Simulation summary

| crystal | space group | theory | result |
|---|---|---|---|
| Hf4CoGa | I422 | r2SCAN | ⟨q_Bader⟩(Hf) 0.78 e; ⟨q_Bader⟩(Co) -1.50 e; ⟨q_Bader⟩(Ga) -1.63 e |
| MgCd4Se5 | R3m | r2SCAN+rVV10 | ⟨q_Bader⟩(Mg) 1.65 e; ⟨q_Bader⟩(Cd) 0.81 e; ⟨q_Bader⟩(Se) -0.98 e |
| TaCuZnGa | Pmmm | r2SCAN | ⟨q_Bader⟩(Ta) 0.93 e; ⟨q_Bader⟩(Cu) -0.42 e; ⟨q_Bader⟩(Zn) -0.17 e; ⟨q_Bader⟩(Ga) -0.35 e |
| Li2BaNpF8 | C2 | r2SCAN+U | ⟨q_Bader⟩(Li) 0.92 e; ⟨q_Bader⟩(Ba) 1.73 e; ⟨q_Bader⟩(Np) 2.87 e; ⟨q_Bader⟩(F) -0.80 e |
| AgTiTeO6 | C2/c | r2SCAN | ⟨q_Bader⟩(Ag) 1.15 e; ⟨q_Bader⟩(Ti) 2.35 e; ⟨q_Bader⟩(Te) 3.43 e; ⟨q_Bader⟩(O) -1.16 e |
| InGa5 | Cmmm | r2SCAN | ⟨q_Bader⟩(In) 0.19 e; ⟨q_Bader⟩(Ga) -0.04 e |
| C4H3BF2LiNO4 | Pnma | r2SCAN+rVV10 | ⟨q_Bader⟩(F) -0.86 e |
| RbZnP3O9 | R32 | r2SCAN | ⟨q_Bader⟩(Rb) 0.92 e; ⟨q_Bader⟩(Zn) 1.50 e; ⟨q_Bader⟩(P) 3.87 e; ⟨q_Bader⟩(O) -1.56 e |
| ScZr2 | C2/m | r2SCAN | ⟨q_Bader⟩(Sc) 1.03 e; ⟨q_Bader⟩(Zr) -0.51 e |
| Y3In | Pm-3m | r2SCAN | ⟨q_Bader⟩(Y) 0.77 e; ⟨q_Bader⟩(In) -2.31 e |
| La2CrO6 | C2/c | r2SCAN | ⟨q_Bader⟩(La) 2.19 e; ⟨q_Bader⟩(Cr) 2.18 e; ⟨q_Bader⟩(O) -1.09 e |
| Fe2Co3Pt | P-1 | r2SCAN | ⟨q_Bader⟩(Fe) 0.36 e; ⟨q_Bader⟩(Co) 0.11 e; ⟨q_Bader⟩(Pt) -1.05 e |
| Y2RhSi | Amm2 | r2SCAN | ⟨q_Bader⟩(Y) 1.60 e; ⟨q_Bader⟩(Rh) -1.89 e; ⟨q_Bader⟩(Si) -1.31 e |
| LaAgAs | P63/mmc | r2SCAN | ⟨q_Bader⟩(La) 1.52 e; ⟨q_Bader⟩(Ag) -0.43 e; ⟨q_Bader⟩(As) -1.09 e |
| MnCr2Te4 | Fd-3m | r2SCAN+rVV10 | ⟨q_Bader⟩(Mn) 0.95 e; ⟨q_Bader⟩(Cr) 1.04 e; ⟨q_Bader⟩(Te) -0.76 e |
| Hf3C2 | Fddd | r2SCAN | ⟨q_Bader⟩(Hf) 1.51 e; ⟨q_Bader⟩(C) -2.27 e |
| C16H11ClN2O4 | P-1 | r2SCAN+rVV10 | ⟨q_Bader⟩(C) 0.19 e; ⟨q_Bader⟩(H) 0.15 e; ⟨q_Bader⟩(O) -0.87 e; ⟨q_Bader⟩(N) -0.49 e; ⟨q_Bader⟩(Cl) -0.17 e |
| Ag5Al | P2/m | r2SCAN | ⟨q_Bader⟩(Ag) -0.19 e; ⟨q_Bader⟩(Al) 0.93 e |
| Ca3UN4 | P2/c | r2SCAN | ⟨q_Bader⟩(Ca) 1.46 e; ⟨q_Bader⟩(U) 2.45 e; ⟨q_Bader⟩(N) -1.70 e |
| Chevrel-phase YMo6S8 | R-3 | r2SCAN | ⟨q_Bader⟩(Y) 2.07 e; ⟨q_Bader⟩(Mo) 0.98 e; ⟨q_Bader⟩(S) -1.00 e |
| PbTcF6 | C2/m | r2SCAN | ⟨q_Bader⟩(Pb) 1.71 e; ⟨q_Bader⟩(Tc) 2.44 e; ⟨q_Bader⟩(F) -0.69 e |
| CoNi | Pmmn | r2SCAN | ⟨q_Bader⟩(Co) 0.09 e; ⟨q_Bader⟩(Ni) -0.09 e |
| Y2Mg3Ag9 | C222 | r2SCAN | ⟨q_Bader⟩(Y) 1.74 e; ⟨q_Bader⟩(Mg) 1.51 e; ⟨q_Bader⟩(Ag) -0.89 e |
| Cr2NiRu | I4/mmm | r2SCAN | ⟨q_Bader⟩(Cr) 0.67 e; ⟨q_Bader⟩(Ni) -0.49 e; ⟨q_Bader⟩(Ru) -0.85 e |
| K2PdSe2 | Immm | r2SCAN+rVV10 | ⟨q_Bader⟩(K) 0.79 e; ⟨q_Bader⟩(Pd) 0.04 e; ⟨q_Bader⟩(Se) -0.81 e |
| Na3Eu(CO3)3 | Ama2 | r2SCAN | ⟨q_Bader⟩(Na) 0.90 e; ⟨q_Bader⟩(Eu) 2.15 e; ⟨q_Bader⟩(C) 2.36 e; ⟨q_Bader⟩(O) -1.33 e |
| RbTbCdTe3 | Cmcm | r2SCAN+rVV10 | ⟨q_Bader⟩(Rb) 0.80 e; ⟨q_Bader⟩(Tb) 1.79 e; ⟨q_Bader⟩(Cd) 0.47 e; ⟨q_Bader⟩(Te) -1.02 e |
| Fr2Sn3Te5 | C2/m | r2SCAN+rVV10 | ⟨q_Bader⟩(Fr) 0.77 e; ⟨q_Bader⟩(Sn) 0.70 e; ⟨q_Bader⟩(Te) -0.73 e |
| Nb12Rh3Ir | Pmmm | r2SCAN | ⟨q_Bader⟩(Nb) 0.64 e; ⟨q_Bader⟩(Rh) -1.82 e; ⟨q_Bader⟩(Ir) -2.28 e |
| Ca3Mg2Zn | Cmcm | r2SCAN | ⟨q_Bader⟩(Ca) 1.02 e; ⟨q_Bader⟩(Mg) -0.10 e; ⟨q_Bader⟩(Zn) -2.86 e |
| Pt3Cu6Au | P21/m | r2SCAN | ⟨q_Bader⟩(Pt) -0.48 e; ⟨q_Bader⟩(Cu) 0.31 e; ⟨q_Bader⟩(Au) -0.43 e |
| Sc2Au3Zn | P-3m1 | r2SCAN | ⟨q_Bader⟩(Sc) 1.67 e; ⟨q_Bader⟩(Au) -1.23 e; ⟨q_Bader⟩(Zn) 0.34 e |